{"formula": "PbFe4As10O22", "sg": "P-1", "case": "+1% biaxial strain in the (001) plane, other dimensions held", "xc": "r²SCAN", "remark": "not the ground state", "magnetization M [μB/atom]": 0.54}